crystal	space group	system	theory	remark	result
ordered KInAs0.5P0.5	P-1	-	hybrid DFT (HSE06)	-	harmonic average of the effective mass of holes over crystal directions 0.775 m_0; energy of mixing ΔE_mix (reference states: KInP and KInAs, both in space group C2/m) 1.169 meV/atom
CaAgAuGeS2Se2	C2	-	DFT (PBEsol)	-	harmonic average of the effective mass of holes over crystal directions 0.383 m_0
RbLuO2	P63/mmc	-	BEEF-vdW	-	harmonic average of the effective mass of holes over crystal directions 1.280 m_0
Na2HfI6	R-3	-	rev-vdW-DF2	-	harmonic average of the effective mass of holes over crystal directions 0.597 m_0
ordered W0.5Mo0.5S1.5Se0.5	C2/m	two-dimensional (2D) nanosheet, 3 ML	DFT (LDA)	-	harmonic average of the effective mass of holes over crystal directions 0.841 m_0
ordered Hg0.25Zn0.75S0.75Te0.25	P3m1	-	DFT (r2SCAN)	doubtful: the gap is so narrow that the bands may be inverted	harmonic average of the effective mass of holes over crystal directions 0.241 m_0
NaLiZnTe2	P3m1	-	DFT (PBEsol)	-	harmonic average of the effective mass of holes over crystal directions 0.363 m_0; Hill shear modulus 14.53 GPa; Hill-averaged Young's modulus 37.09 GPa; Hill-averaged Poisson ratio 0.276; polycrystalline P-wave velocity 3.212 km/s; polycrystalline shear wave velocity 1.786 km/s
SbNO	Cc	-	DFT (r2SCAN)	-	harmonic average of the effective mass of holes over crystal directions 2.620 m_0; Hill shear modulus 10.77 GPa; Hill-averaged Young's modulus 27.93 GPa; Hill-averaged Poisson ratio 0.296; polycrystalline P-wave velocity 2.985 km/s; polycrystalline shear wave velocity 1.606 km/s
silicon phosphide (SiP)	R3m	two-dimensional (2D) nanosheet, 2 ML	DFT (LDA)	-	harmonic average of the effective mass of holes over crystal directions 3.631 m_0
CdZn5O6	Cm	-	DFT (PBEsol)	-	harmonic average of the effective mass of holes over crystal directions 0.275 m_0
ordered Cs0.25Rb0.75PbBr3	Im-3m	-	DFT (PBEsol)	-	harmonic average of the effective mass of holes over crystal directions 0.133 m_0
cobalt(II) fluorosulfate (CoS2O6F2)	P-3	two-dimensional (2D) nanosheet, 2 ML	rVV10	doubtful	harmonic average of the effective mass of holes over crystal directions 6.665 m_0